rhombohedral Hf2Nb3 (R-3m) / PBE / net magnetization: 0.00 μB per atom
trigonal LiCdInS2 (P3m1) / PBEsol / static k value: 10.9